Calculated properties

Task: estimate the HSE06+D3 result for C4H4Cl2 (P-1, triclinic) (at a pressure of 6 GPa).
Answer: electron band mass 0.72 m0

Task: estimate the DFT (LDA) result for BaAg2VTeS2Se (P1) (on the lattice of BaAg2HfTeS2Se).
Answer: calculated bandgap energy 0.0 eV

Q: What does LAK give for LiNi5 (R32, rhombohedral) (remark: doubtful: it includes the strain energy of another functional's geometry)?
A: The E_form is 0.1 eV atom⁻¹.

Q: What does TM give for NbW2AlC2 (P6_3/mmc, hexagonal) (using the ZrW2AlC2 cell parameters) (remark: doubtful: the average over energy may be far from the value at the Fermi level itself, and can even change the other way)?
A: The N(E) within ~0.4 eV of E_F is 0.536 states/eV per atom.

Q: What does DFT-HSE06 give for GdAuCu4 (F-43m, cubic) (remark: doubtful)?
A: The N(E) within ~0.2 eV of E_F is 0.387 states/eV per atom and the spin polarization P close to the Fermi level is -25.72 %.

Task: estimate the DFT-PBEsol result for Sc2S (P6_3mc, hexagonal).
Answer: E_form -1.3 eV atom⁻¹

Q: What does DFT-PBEsol give for chalcopyrite ZnSiP2 (I-42d) (-2.4% biaxial strain in the (110) plane, other dimensions held)?
A: The electron band mass is 0.33 m0.
Experiment gives unstrained ZnSiP2 (I-42d) an electron mass of 0.11 m_e.

Q: What does DFT (LDA) give for C5H5NO3S (P2_1/c, monoclinic) (at a pressure of 6 GPa) (remark: doubtful)?
A: The directional harmonic mean hole mass ⟨1/m_h*⟩⁻¹ is 5.024 m0.